Computed values

Sb impurity at the Σ9 (114)[1-10] symmetric tilt grain boundary in body-centered cubic Mo, substituting for Mo 2.1 Å from the boundary plane, one solute atom per 0.84 nm² | r²SCAN (remark: this method missed its lab check) | segregation energy ΔE_seg from a bulk Mo substitutional site (negative if bound): -0.67 eV